Computed values

Formula & Space group & System & Functional & Remark & Result \\
\hline
cubic Ca6HfO8 & Fm-3m, #225 & mobile holes (h⁺) & r²SCAN+SOC & - & Seebeck coefficient at 600 K and a carrier concentration of 1e+18 cm⁻³ 831 uV/K; Seebeck coefficient at 600 K and a carrier concentration of 1e+19 cm⁻³ 633 uV/K; Seebeck coefficient at 600 K and a carrier concentration of 1e+20 cm⁻³ 435 uV/K; Seebeck coefficient at 600 K and a carrier concentration of 1e+21 cm⁻³ 239 uV/K \\
tetragonal In2AlAs3 & I-4m2, #119 & mobile holes (h⁺) & r²SCAN+SOC & The undoped crystal's own electrons and holes change the coefficient by 10 μV/K or more up to 10¹⁸ per cm³ at 900 K, and the second set's often at heavier doping and lower temperature too. Those values hang on the gap, and on giving electrons and holes the same relaxation time. r2SCAN usually makes a gap too narrow. HSE06 gives these bands a gap of 1.03 eV & Seebeck coefficient at 600 K and a carrier concentration of 1e+18 cm⁻³ 554 uV/K; Seebeck coefficient at 600 K and a carrier concentration of 1e+19 cm⁻³ 361 uV/K; Seebeck coefficient at 600 K and a carrier concentration of 1e+20 cm⁻³ 193 uV/K; Seebeck coefficient at 600 K and a carrier concentration of 1e+21 cm⁻³ 81 uV/K \\
double perovskite Ca2MgTeO6 & - & mobile holes (h⁺) & r²SCAN+SOC & The holes are so heavy that they may hop rather than move in bands, which the calculation assumes & Seebeck coefficient at 600 K and a carrier concentration of 1e+18 cm⁻³ 839 uV/K; Seebeck coefficient at 600 K and a carrier concentration of 1e+19 cm⁻³ 641 uV/K; Seebeck coefficient at 600 K and a carrier concentration of 1e+20 cm⁻³ 443 uV/K; Seebeck coefficient at 600 K and a carrier concentration of 1e+21 cm⁻³ 246 uV/K \\
tetragonal ZnAlBS4 & I-4, #82 & n-type conduction & r²SCAN+SOC & - & Seebeck coefficient at 600 K and a carrier concentration of 1e+18 cm⁻³ -567 uV/K; Seebeck coefficient at 600 K and a carrier concentration of 1e+19 cm⁻³ -374 uV/K; Seebeck coefficient at 600 K and a carrier concentration of 1e+20 cm⁻³ -210 uV/K; Seebeck coefficient at 600 K and a carrier concentration of 1e+21 cm⁻³ -87 uV/K \\
rhombohedral Y6WO12 & R-3, #148 & mobile holes (h⁺) & HSE06+SOC & - & Seebeck coefficient at 600 K and a carrier concentration of 1e+18 cm⁻³ 825 uV/K; Seebeck coefficient at 600 K and a carrier concentration of 1e+19 cm⁻³ 627 uV/K; Seebeck coefficient at 600 K and a carrier concentration of 1e+20 cm⁻³ 428 uV/K; Seebeck coefficient at 600 K and a carrier concentration of 1e+21 cm⁻³ 230 uV/K \\
orthorhombic Ba2Cu2O5 & Pna2_1, #33 & n-type conduction & r²SCAN+SOC & The undoped crystal's own electrons and holes change the coefficient by 10 μV/K or more up to 10¹⁸ per cm³ at 900 K, and the second set's often at heavier doping and lower temperature too. Those values hang on the gap, and on giving electrons and holes the same relaxation time. r2SCAN usually makes a gap too narrow. HSE06 gives these bands a gap of 2.54 eV; The electrons are so heavy that they may hop rather than move in bands, which the calculation assumes & Seebeck coefficient at 600 K and a carrier concentration of 1e+18 cm⁻³ -795 uV/K; Seebeck coefficient at 600 K and a carrier concentration of 1e+19 cm⁻³ -597 uV/K; Seebeck coefficient at 600 K and a carrier concentration of 1e+20 cm⁻³ -398 uV/K; Seebeck coefficient at 600 K and a carrier concentration of 1e+21 cm⁻³ -199 uV/K \\
orthorhombic CaY2S4 & Pnma, #62 & n-type conduction & HSE06+SOC & - & Seebeck coefficient at 600 K and a carrier concentration of 1e+18 cm⁻³ -511 uV/K; Seebeck coefficient at 600 K and a carrier concentration of 1e+19 cm⁻³ -314 uV/K; Seebeck coefficient at 600 K and a carrier concentration of 1e+20 cm⁻³ -136 uV/K \\
rhombohedral Bi2Sn3Se6 & R-3m, #166 & n-type conduction & HSE06+SOC & - & Seebeck coefficient at 600 K and a carrier concentration of 1e+18 cm⁻³ 115 uV/K; Seebeck coefficient at 600 K and a carrier concentration of 1e+19 cm⁻³ 66 uV/K; Seebeck coefficient at 600 K and a carrier concentration of 1e+20 cm⁻³ -103 uV/K \\